According to r2SCAN+U, the (010) surface of hübnerite (MnWO₄) has an anion-site hydrogen adsorption energy ΔE_ads of 0.11 eV.
At the r2SCAN+U level, the (111) surface of Co1 Li2 O4 Sn1 (P2/m) shows an anion-site hydrogen adsorption energy ΔE_ads of -0.12 eV.
According to r2SCAN, the (101̄0) surface of Mo1 O6 Sc2 (P321) (on: anion) has an anion-site hydrogen adsorption energy ΔE_ads of -1.12 eV.
According to r2SCAN+U, the (201̄) surface of Ba3 Mo2 O8 (C2) has an anion-site hydrogen adsorption energy ΔE_ads of -0.16 eV.
According to r2SCAN+U, the (011) surface of O24 Ti15 V1 (P1) has an anion-site hydrogen adsorption energy ΔE_ads of 0.41 eV.
At the r2SCAN+U level, the (021) surface of Mo1 O3 Sr1 (C2/m) shows an anion-site hydrogen adsorption energy ΔE_ads of -0.55 eV.
According to r2SCAN+U, the (100) surface of Fe3Te3O9(TeO3) (P21/c) has an anion-site hydrogen adsorption energy ΔE_ads of -0.59 eV.
At the r2SCAN+U level, the (010) surface of Bi6 Ca1 O20 V4 (P1̄) shows an anion-site hydrogen adsorption energy ΔE_ads of -0.30 eV.
According to r2SCAN+U, the (011̄2) surface of alpha-Fe₂O₃ has an anion-site hydrogen adsorption energy ΔE_ads of -0.77 eV.
According to r2SCAN, the (001) surface of CaV2O6 (Pnma) has an anion-site hydrogen adsorption energy ΔE_ads of -0.52 eV.
According to r2SCAN+U, the (311̄) surface of O4 Ti2 V1 (C2/m) (on: anion) has an anion-site hydrogen adsorption energy ΔE_ads of 1.26 eV.
According to r2SCAN+U, the (110) surface of Li7 O16 W5 (P1̄) (on: anion) has an anion-site hydrogen adsorption energy ΔE_ads of 0.17 eV.
At the r2SCAN level, the (001) surface of Ba2 O3 Ru1 (Immm) shows an anion-site hydrogen adsorption energy ΔE_ads of 0.58 eV.
According to r2SCAN+U, the (100) surface of Fe1 O6 V2 (P1̄) (on: anion) has an anion-site hydrogen adsorption energy ΔE_ads of -0.50 eV.
According to r2SCAN+U, the (201) surface of Mg2 O4 Ti1 (Cmmm) (on: anion) has an anion-site hydrogen adsorption energy ΔE_ads of 0.06 eV.
According to r2SCAN+U, the (110) surface of La₃Fe₅O₁₂ garnet (on: anion) has an anion-site hydrogen adsorption energy ΔE_ads of -1.52 eV.
According to r2SCAN+U, the (010) surface of Ca1 Cr1 Nb1 O6 Sr1 (Pc) (on: anion) has an anion-site hydrogen adsorption energy ΔE_ads of -0.99 eV.
At the r2SCAN+U level, the (010) surface of Ca2 Fe1 Mo1 O6 (P2₁/c) shows an anion-site hydrogen adsorption energy ΔE_ads of -0.59 eV.
At the r2SCAN level, the (111) surface of Mg6 Mn1 O8 (Fm3̄m) (on: anion) shows an anion-site hydrogen adsorption energy ΔE_ads of -1.57 eV.
At the r2SCAN+U level, the (100) surface of Ca1 Co3 O14 P4 (P2₁/c) shows an anion-site hydrogen adsorption energy ΔE_ads of 0.56 eV.
According to r2SCAN, the (100) surface of Al2 Mo3 O12 (Pbcn) has an anion-site hydrogen adsorption energy ΔE_ads of 0.68 eV.
According to r2SCAN+U, the (0001) surface of pyrophanite (MnTiO3) (R-3) has an anion-site hydrogen adsorption energy ΔE_ads of 0.90 eV.
At the r2SCAN level, the (111) surface of Ca2PbO4 (Pbam) shows an anion-site hydrogen adsorption energy ΔE_ads of -1.13 eV.
According to r2SCAN, the (100) surface of hafnon (HfSiO₄) has an anion-site hydrogen adsorption energy ΔE_ads of 1.71 eV.